formula	symmetry	system	theory	remark	result	lab value
CCr2	P-3m1	-	MACE-MPA-0 (machine-learned potential)	-	E_f -0.1 eV atom⁻¹	-
NbW2CN2	P3m1	-	PET-OMat-S (machine-learned potential)	-	softest optical mode frequency at q = 0 (negative if unstable) 22.14 cm^-1	-
TaW3Se4Te4	P3m1	-	optB86b-vdW	-	computed VBM–CBM gap 0.0 eV	-
ScB2As3	P-3m1	-	PBE+D3(BJ)	-	E_f 0.1 eV atom⁻¹	-
Ta4MoC5	R-3m	-0.75% biaxial strain in the (10-10) plane	BLYP	-	electronic DOS in a window of about ±0.2 eV centered on the Fermi energy 0.364 states/eV per atom	-
ordered MgZr0.5Hf0.5S3	R3	-	PET-OMat-S (machine-learned potential)	-	isotropic shear modulus μ (Hill approximation) 29.97 GPa; VRH Young's modulus 79.01 GPa; elastic stiffness coefficient c11 116.8 GPa; elastic stiffness coefficient c12 59.09 GPa; elastic stiffness coefficient c13 47.69 GPa; elastic stiffness coefficient c33 111.0 GPa	-
CuBiBr2I2	P2/m	at 1.5 GPa	PBE+D3(BJ)	doubtful	me* 0.45 mₑ	-
Si2GeN4	P21/m	-2.4% biaxial strain in the (100) plane	GFN1-xTB (tight binding)	-	computed minimum direct band gap 3.982 eV	-
alpha-quartz SiO2	P3221	+1% uniaxial strain along [11-20]	DFT (PBEsol)	-	me* 0.50 mₑ	SiO2 (amorphous): electron mass = 0.5 m_e (film, tunnelling effective mass, thermally grown thin oxide, Fowler-Nordheim tunnelling)
MgZnO2	R3m	+1.5% biaxial strain in the (0001) plane	DFT (PBE)	-	volume 13 Å³ per atom	-
Hf2CoGeSi3	Cmcm	-	DFT (PBE)	-	volume 16 Å³ per atom	-
α-tin(II) diphosphate	P21/c	-1% biaxial strain in the (001) plane	DFT (PBEsol)	-	lattice parameter along the a axis 5.152 Å; unit-cell parameter b 9.611 Å; length of lattice vector c 7.266 Å; mass per unit volume 4.174 g/cm3; mean nearest-neighbour distance 1.638 Å; min. O–1NN distance 1.520 Å	unstrained Sn2P2O7 (amorphous): density = 4.009 g/cm³ (289.6 K, amorphous powder)
ordered Si0.25Ge0.75	P-4m2	+3.6% biaxial strain in the (001) plane, other dimensions held	DFT (PBE)	-	computed VBM–CBM gap 0.0 eV	-
SnZrO3	Pm-3m	at 5 GPa	BLYP	-	ν_VRH 0.304; longitudinal acoustic velocity (polycrystalline average) 6.747 km s⁻¹; polycrystalline transverse sound velocity 3.580 km s⁻¹; elastic Debye temperature θD 488.5 K	-
half-Heusler TiPtGe	F-43m	+2.4% uniaxial strain along [001]	GW (G₀W₀@PBE)	-	computed minimum direct band gap 2.015 eV	-
Nb2MnCo3	P63/mmc	-	DFT (LDA)	doubtful: the smearing may have much effect on the result	magnetic moment 0.0 μB/atom	-